{"compound": "tetragonal CrMnRuSi", "space_group": "I-4m2", "method": "DFT-r2SCAN", "Si-site V_zz [×10²¹ V/m²]": -0.22, "EFG asymmetry parameter η at the Si site": 0.00}